[LAK] Ca₂MoO₅ in C2, (100)-oriented surface, slab thickness = 12.9 Å: electron affinity = 2.45 eV
[vdW-DF2] O₈Ti₃W in P2/m, neutral tungsten-on-titanium antisite (site 1 of 2), 24 atoms/cell (remark: doubtful: the cells may differ in a second way, such as a distortion that only some of them made, so their differences needn't come from the stated change): density of states within about 0.4 eV of the Fermi level = 0.407 states/eV per atom
[r2SCAN meta-GGA] Al₄PtRu₃ in R3̄m, (112̄0)-oriented surface, slab thickness = 10.5 Å: surface energy = 2.41 J/m²
[MS-PBEl] MgPd4As2 in P1, neutral Mg vacancy (12-fold site), 28-atom cell, from the pure elements (remark: doubtful: it includes the strain energy of another functional's geometry): formation energy = 1.83 eV
[GGA-PBEsol] Au5In2Sb2 in P-3m1, (11-20) surface, 8.2 Å film: work function = 4.36 eV
[r2SCAN meta-GGA] Ag6InAl in R-3, Cd substituting for In, 1 in 4: lattice constant a = 7.711 Å, lattice constant c = 8.470 Å, mean distance from the doped site to its 12 nearest neighbours = 2.970 Å, change in volume per atom = -0.423 %
[PET-MAD-S 1.6 (machine-learned potential)] ordered Hg₀.₇₅Zn₀.₂₅Se in I4̄2m: volume = 27.8 Å³ per atom
[HSE06 hybrid DFT] C₄HfSi₂Ta in P3m1, nitrogen substitutional on carbon (next to 3 Hf and 1 Ta), 25% N-doped: density of states within about 0.4 eV of the Fermi level = 0.189 states/eV per atom